r2SCAN+rVV10 run on HgCuSeI [Pna2_1] finished: computed band gap = 0.82 eV
r2SCAN+rVV10 run on In9Cu4La11 [Cmmm] finished: rigidity modulus = 26 GPa, elastic modulus = 68 GPa
DFT-r2SCAN run on Ga4RhNi3 [P4/mmm], (111) surface, without spin polarization finished: E_surf = 1.32 J/m^2
DFT-r2SCAN run on Al3PdNb2 [P6_3/mmc] finished: E_form = -0.64 eV/atom
Meep, on r2SCAN run on MgAu2Ga2 [P63/mmc] finished: dense-line contrast of the mask = 94.0 %, mask-induced best-focus difference between two pitches = 15.7 nm
DFT-PBEsol run on strontium hafnate [Pnma] finished: electron polaron level depth from the polaron equations = 0.00 eV, largest single-atom displacement induced by the self-trapped electron = 0.000 Å, electron self-trapping energy E_ST (ab initio polaron equations) = 0.00 eV, STH level depth (ab initio polaron equations) = 1.79 eV, largest single-atom displacement induced by the self-trapped hole (STH) = 0.15 Å, root-mean-square hole polaron radius = 1.97 Å
DFT-HSE06 run on SnZr3O8 [P-43m] finished: magnetization M = 0.00 Bohr magnetons per atom
DFT-r2SCAN run on Mn3Ta [Fm-3m] finished: largest atomic magnetic moment = 3.83 μB, net magnetization = 0.23 T, absolute spin polarisation at the Fermi level = 3 %, energy of the lowest non-ferromagnetic order relative to the ferromagnetic state = -61 meV per magnetic atom